DFT results

Task: estimate the LAK ΔSCF on r2SCAN geometries result for an O atom (neighbours Ga at 1.87 Å (which has 4 O), In at 2.18 Å (5 O), In at 2.26 Å (3 O), In at 2.34 Å (6 O); 2.45 Å from the defect) at an O vacancy (charge 0; the missing O was bonded to 2 In and 1 Ga; nearest metals In at 1.4 Å, Ga at 1.8 Å, In at 2.9 Å, In at 3.3 Å and Zn at 3.5 Å) in amorphous phase of In-Ga-Zn-O with 3:1:1 cation stoichiometry (remark: not checked against measurements; a learned potential made the glass; includes a lasting rearrangement of the glass).
Answer: core-level O 1s binding-energy shift (relative to its element's mean in the defect-free film) 0.61 eV

Task: estimate the r2SCAN ΔSCF on r2SCAN+rVV10 geometries result for a C atom (bonded to 3 H and C; one of 2 alike) of intact adsorbed AlMe2(OiPr) on adsorbate-free Al(111) (adsorbed at an areal density of 0.91/nm²) (remark: its lab check passed, but had no case like this; the hole is probably overscreened in this small cell).
Answer: core-level C 1s binding energy (from the Fermi level, calibrated to one measured line) 285.33 eV

Q: What does HSE06 on r2SCAN geometries give for a Ga atom (bonded to 4 O at 1.86 to 1.92 Å) in Ga₂O₃ (amorphous) (pristine structure from quench run 7) (remark: such values missed their lab check; a learned potential made the glass)?
A: The quadrupole coupling C_Q of ⁷¹Ga is 14.5 MHz.

Q: What does r2SCAN+rVV10 give for a surface Al atom (bonded to 6 Ru and 3 Al, and to 2 C of the adsorbate; 0.2 Å below the adsorbate-free surface's top heavy atom) beside intact adsorbed RuCp2 on bare, unpassivated (110) RuAl (adsorbed at an areal density of 1.00/nm²) (remark: partly dissociated, with a bond stretched by over 18%; at best metastable, as a reacted form is lower)?
A: The shortest bond length Al-Ru is 2.43 Å, the longest bond length Al-Ru is 2.58 Å, the shortest bond length Al-Al is 2.84 Å, the longest bond length Al-Al is 2.92 Å, the shortest bond length Al-C (to the adsorbate) is 2.19 Å and the longest bond length Al-C (to the adsorbate) is 2.20 Å.

Task: estimate the HSE06 on r2SCAN geometries result for an O atom (bonded to 1 In and 3 Zn at 1.96 to 2.21 Å) in amorphous indium zinc oxide with an atomic In:Zn ratio of 1:2 (pristine structure from quench run 5) (remark: such values missed their lab check; a learned potential made the glass).
Answer: quadrupole coupling C_Q of ¹⁷O -1.99 MHz

Task: estimate the RPBE//r2SCAN+rVV10 result for the etch step *TaCl + *Cl → TaCl2(g) (the Ta is an adatom, and takes Cl from the terrace) on Ta(110) with its terrace covered by 0.8 Cl per nm² (surface unit cell of 1.23 nm²) (remark: not checked against measurements; a higher saddle may lie on the way; the product is barely a minimum).
Answer: reverse barrier (from the adsorbed products) 0.09 eV

Q: What does r²SCAN give for a near-interface O interstitial at Al₂SiO₅ on GaN(0001) (1.3 Å into a-Al₂SiO₅, interface 2 = N-face (000-1) GaN in contact with Al₂SiO₅, 2 Al + 1 Si bonding in the +2 charge state, 3 Al bonding in the -2 charge state) (remark: one site in one model; one charge is only metastable; the glass itself may hold the carrier; the defect moves or rebonds away from this site; the same calculation in HSE06 missed its lab check)?
A: The transition level above valence band of GaN (+1/0) is -0.24 eV.

Q: What does harmonic transition-state theory on rev-vdW-DF2 give for HCOOH* → CHOH* + O* on Mo(110) precovered with 2.7 N(CH₃)₂/nm² (1.12 nm² surface supercell) (remark: this method missed its lab check on clean surfaces' barriers; the barrier may be too high, as the path starts above the reactants' lowest state)?
A: The log10 of the forward rate constant in s⁻¹ (200 °C) is 10.0, the log10 of the forward rate constant in s⁻¹ (300 °C) is 10.6, the log10 of the forward rate constant in s⁻¹ (400 °C) is 11.1 and the log10 of the backward rate constant in s⁻¹ (300 °C, per site at unit coverages) is -1.9.

Q: What does PBEsol give for diffusion of the pair of substitutional Mo and a vacancy on Si sites along the (131) twin boundary in C54 TiSi2 (in the a<b<c setting) (remark: not checked against measurements)?
A: The migration barrier (along [10-1]) is 1.75 eV, the migration barrier (in the plane, perpendicular to [10-1]) is 2.51 eV, the migration barrier in the easiest direction minus the bulk's is 0.45 eV and the migration barrier in the easiest direction minus the bulk's, plus the segregation energy is -1.28 eV.

Q: What does PW6B95-D3(BJ)//ωB97X-D3(BJ) give for W(CH₃)₆ + BH₃ → WH(CH₃)₅ + BH₂CH₃ (gas-phase ligand exchange) (remark: not checked against measurements)?
A: The reaction enthalpy at 298 K is -60.3 kJ/mol.

Task: estimate the r²SCAN result for the germanium–lithium complex (GeGa–LiGa) in wurtzite GaN (in the q = -1 charge state) (remark: such values missed their lab check, which had only other elements).
Answer: initial-state Ga 2p binding-energy shift from the perfect crystal (mean over 2 atoms 2.7 Å from the defect's centre, the lower in value of 2 sorts there) -0.47 eV, initial-state Ga 2p binding-energy shift from the perfect crystal (mean over 2 atoms 2.7 Å from the defect's centre, the higher in value of 2 sorts there) -0.40 eV, initial-state Ga 2p binding-energy shift from the perfect crystal (mean over 2 atoms 4.2 Å from the defect's centre) -0.66 eV and initial-state Ga 2p binding-energy shift from the perfect crystal (mean over 2 atoms 4.5 Å from the defect's centre) -0.66 eV

Q: What does r2SCAN-D4//rev-vdW-DF2 give for the sublimation 1/2 Al2(C9H14N2)2(Me)2(s) → AlC10H17N2(g) (C9H14N2 has SMILES CC(C)(C)[N-]Cc1ccc[n-]1) (P21/c phase, molecular solid, 4 formula units in each primitive cell) (remark: the same calculation in rev-vdW-DF2 missed its lab check on differences between like compounds)?
A: The static sublimation energy (no vibrations) is 194.5 kJ/mol and the sublimation enthalpy at 298 K (estimated as the static energy minus 2RT) is 189.5 kJ/mol.